Formula & Space group & Case & Functional & Ionization potential [eV] & measured \\
\hline
Yb2Ge2O7 & Fd-3m & (110) surface, ending in half a plane of YbGe over 2 O, from the bulk band edges & r2SCAN & 5.6 & - \\
pinchite (Hg$_{5}$O$_{4}$Cl$_{2}$) & - & (010) slab, outermost layer Hg, subsurface HgO$_{2}$, from the bulk band edges & HSE06 & 6.7 & - \\
Sr$_{2}$AlGeP(10$\bar{1}$) & No. 11 & outermost layer Ge, subsurface Sr, from the bulk band edges & r2SCAN+rVV10 & 3.1 & - \\
ZrSe3 & Cmcm & (130) surface, ending in Se over Se and ZrSe, from the bulk band edges & HSE06 & 5.6 & - \\
La$_{3}$YO$_{6}$(110) & No. 206 & outermost layer LaO$_{3}$, subsurface 2 La, from the bulk band edges & HSE06 & 4.7 & - \\
ZnBeSe$_{2}$(100) & No. 26 & outermost layer ZnSe, subsurface BeSe, from the bulk band edges & HSE06 & 6.0 & - \\
Ba$_{4}$Ir$_{3}$TaO$_{12}$(10$\bar{1}$4) & No. 166 & outermost layer half a layer of Ba$_{2}$O$_{2}$, subsurface Ir, from the bulk band edges & r2SCAN & 3.0 & - \\
wurtzite-derived Mg$_{2}$PN$_{3}$(100) & - & outermost layer Mg, subsurface N, from the bulk band edges & r2SCAN & 3.8 & - \\
Rb3Mn2Cl7 & I4/mmm & (112) surface, ending in half a plane of Cl over Cl, Rb, half a plane of Cl and Mn, from the bulk band edges & HSE06 & 7.5 & - \\
Ba$_{2}$GdCl$_{7}$(010) & No. 14 & outermost layer Cl, subsurface Ba, from the bulk band edges & HSE06 & 7.7 & - \\
Ba4Si3Br2 & P21/c & (010) surface, ending in Ba over Ba and Ba, from the bulk band edges & r2SCAN+rVV10 & 2.9 & - \\
Al$_{2}$(HPO$_{3}$)$_{3}$(10$\bar{1}$0) & No. 176 & outermost layer H, subsurface P, from the bulk band edges & HSE06 & 8.2 & - \\
AgCd2InSe4 & I-42m & (101) surface, ending in half a plane of Ag over Se, from the bulk band edges & r2SCAN+rVV10 & 5.8 & - \\
BaSrZn$_{2}$O$_{2}$Se$_{2}$(11$\bar{2}$0) & No. 156 & outermost layer BaSrZn$_{2}$O$_{2}$Se$_{2}$, subsurface BaSrZn$_{2}$O$_{2}$Se$_{2}$, from the bulk band edges & r2SCAN & 4.5 & - \\
Cd$_{3}$Se$_{2}$S(13$\bar{3}$) & No. 9 & outermost layer Cd$_{3}$Se$_{2}$S, subsurface Cd$_{3}$Se$_{2}$S, from the bulk band edges & HSE06 & 6.4 & - \\
Rb$_{2}$NaCoF$_{6}$(110) & No. 71 & outermost layer half a layer of Rb, subsurface F, from the bulk band edges & r2SCAN+U & 6.0 & - \\
Cu(SCN)$_{2}$(101) & No. 2 & outermost layer Cu(SCN)2, subsurface Cu(SCN)2, from the bulk band edges & HSE06 & 7.0 & - \\
wurtzite InAs & P63mc & (11-20) surface, ending in InAs over InAs, from the bulk band edges & HSE06 & 5.1 & InAs (F-43m): ionisation energy = 5.3 eV (photoemission threshold) \\
CuInTeS(11$\bar{1}$) & No. 9 & outermost layer Cu, subsurface Te, from the bulk band edges & HSE06 & 5.5 & - \\
TaNS & R-3m & (0001) surface, ending in S over Ta, from the bulk band edges & r2SCAN+rVV10 & 6.7 & - \\
Zn$_{3}$(HPO$_{4}$)(SeO$_{3}$)$_{2}$·H$_{2}$O(21$\bar{1}$) & No. 2 & outermost layer O, subsurface HO$_{8}$Se, from the bulk band edges & r2SCAN & 7.5 & - \\
Ag$_{2}$InGaS$_{4}$(101) & No. 82 & outermost layer Ag, subsurface S and Ag, from the bulk band edges & r2SCAN & 5.8 & - \\
α-Zr(SO$_{4}$)$_{2}$(001) & - & outermost layer half a layer of O, subsurface O, SO$_{2}$, O, Zr, S, O, 2 O, 2 O, O, S, Zr, O, SO$_{2}$, O and 2 O, from the bulk band edges & HSE06 & 9.6 & - \\
Ca$_{2}$O(SO$_{4}$) & No. 12 & (001) slab, outermost layer O, subsurface OS, from the bulk band edges & r2SCAN & 6.3 & - \\